the second transition state in the aqueous cleavage of the Si-Ge bond of Si(GeH3)(OH)2-GeH3 (a cluster model of SiGe) by HF with HCl, 3 further explicit waters, etchant at 1 mol/L, its parts already together, associative path; at this point: 2 H transfers by ωB97M-V/SMD//B3LYP-D4 => Si(central)–Ge(leaving) Wiberg index 0.90, central Si atomic charge (IAO) 1.20 e, leaving-germanium IAO charge 0.15 e
the second transition state in the aqueous oxidation of the Si-Ge bond of Si(OH)2-Ge on an edge of a ten-atom cage cut from silicon and capped with H, as on a (100) face, with Si elsewhere (a cluster model of SiGe) by peracetic acid, 3 further explicit waters, etchant at 1 mol/L, multistep oxidation; at this point: Ge-O forms, Si-Ge breaks and O-O breaks by ωB97M-V/SMD//B3LYP-D4 => Si(central)–Ge(leaving) Wiberg index 0.73, central Si atomic charge (IAO) 1.21 e, leaving-germanium IAO charge -0.13 e
1st TS for Si-Ge cleavage with NH$_2$O⁻(aq) as the etching species and the Si(GeH$_3$)$_3$-GeH$_3$ cluster standing in for SiGe, 3 further explicit waters, etchant at 1 mol/L, associative path; at this point: Si-O forms by ωB97M-V/SMD//B3LYP-D4 => Si(central)–Ge(leaving) Wiberg index 0.97, central Si atomic charge (IAO) 0.13 e, leaving-germanium IAO charge 0.25 e, WBI of the forming Si–O bond 0.12
INT2 for Si–Ge bond cleavage in Si(OH)F$_2$-GeH$_3$ (SiGe cluster model) by aqueous HF$_2$⁻, 3 further explicit waters, etchant at 1 mol/L, associative path; at this point: adduct by ωB97M-V/SMD//B3LYP-D4 => Si(central)–Ge(leaving) Wiberg index 0.77, central Si atomic charge (IAO) 1.73 e, leaving-germanium IAO charge 0.01 e
TS1 for Si-Ge cleavage of SiH(OH)$_2$-GeH$_3$ (SiGe cluster model) by HF + H$_3$O⁺ in aqueous solution, 3 further explicit waters, etchant at 1 mol/L, its parts already together, associative path; at this point: Si-F forms and H transfer by ωB97M-V/SMD//B3LYP-D4 => Si(central)–Ge(leaving) Wiberg index 0.91, central Si atomic charge (IAO) 1.27 e, leaving-germanium IAO charge 0.17 e, WBI of the forming Si–F bond 0.25
1st TS for Si-Ge cleavage with OH⁻(aq) as the etching species and the Si(OH)$_3$-Ge(SiH$_3$)$_3$ cluster standing in for SiGe, 3 further explicit waters, etchant at 1 mol/L, associative path; at this point: Si-O forms and H transfer by ωB97M-V/SMD//B3LYP-D4 => Si(central)–Ge(leaving) Wiberg index 0.83, central Si atomic charge (IAO) 1.59 e, leaving-germanium IAO charge -0.37 e, WBI of the forming Si–O bond 0.22